Computed values

When a (10-2) slab of CaWF5 (C2/c, #15) (F termination above CaWF3, from the bulk band edges) is calculated with HSE06, the ionisation energy is 4.65 eV.

We ran HSE06 on a (010) slab of CaP4O11 (P2_1/c, #14) (O termination above O, O, O, P and P, from the bulk band edges) and found that its ionisation energy is 9.99 eV.

When the (100) surface of BiInS (C2/m) (ending in S over Bi, from the bulk band edges) is calculated with HSE06, the ionisation energy is 4.95 eV.

When a (0001) slab of SrAgP (P6_3/mmc, #194) (half a plane of Sr termination above AgP, from the bulk band edges) is calculated with r2SCAN (remark: The ionisation energy lies outside the usual range, so it may be wrong), the ionisation energy is 1.38 eV.

When a (001) slab of YAgZrS4 (Imma, #74) (Zr2S4 termination above Ag, from the bulk band edges) is calculated with HSE06, the ionisation energy is 6.24 eV.

When a (100) slab of Sc4C3 (I-43d, #220) (half a plane of C termination above 2 Sc, from the bulk band edges) is calculated with r2SCAN, the ionisation energy is 2.96 eV.

When the (010) surface of C8H8BF2LiN2O4 (P21/m) (ending in O (out of ON) over O, C, LiBF2, C, O, ON, C, 2 H, C, C, 2 H, 2 H, C, C, 2 H, C, ON, O, C, LiBF2, C, O, ON and C, from the bulk band edges) is calculated with r2SCAN+rVV10, the ionisation energy is 8.70 eV.

We ran r2SCAN+rVV10 on the (010) surface of InAl2Sb3 (Cc) (ending in InAlSb2 over Al2Sb2, from the bulk band edges) and found that its ionisation energy is 4.95 eV.

When a (10-10) slab of KZnSb (P6_3/mmc, #194) (Zn (out of ZnSb) termination above Sb (out of ZnSb) and 2 K, from the bulk band edges) is calculated with r2SCAN+rVV10, the ionisation energy is 2.99 eV.

When the (201) surface of In2GeS4 (C2/m) (ending in S over S and In, from the bulk band edges) is calculated with r2SCAN, the ionisation energy is 5.24 eV.

When the (10-1) surface of Ba2Cu(OH)6 (P21/c) (ending in H over O, from the bulk band edges) is calculated with r2SCAN, the ionisation energy is 4.21 eV.

When a (1-10) slab of Cu2ZnSnSe3S (P1, #1) (CuSnSeS termination above CuSe, from the bulk band edges) is calculated with r2SCAN, the ionisation energy is 5.27 eV.

We ran r2SCAN on a (001) slab of berthierite (FeSb2S4) (S termination above S and Fe, from the bulk band edges) and found that its ionisation energy is 5.45 eV.

We ran r2SCAN on the (110) surface of Cu2GaAlSe2S2 (C2) (ending in Se over Al, from the bulk band edges) and found that its ionisation energy is 5.24 eV.

We ran r2SCAN+rVV10 on a (110) slab of ordered Hg0.5Cd0.5S (Pna2_1, #33) (HgS termination above CdS, from the bulk band edges) and found that its ionisation energy is 5.92 eV.

We ran HSE06 on the (10-12) surface of DyAl3Cl12 (P3112) (ending in Cl over Cl and 2 Cl, from the bulk band edges) (remark: 4f levels left out) and found that its ionisation energy is 8.87 eV.